Simulation summary

(01-12)-oriented Ba2LaSbO6 surface (R-3) | r2SCAN | electron affinity χ from a semilocal functional -0.23 eV | ionization potential (semilocal DFT) 4.75 eV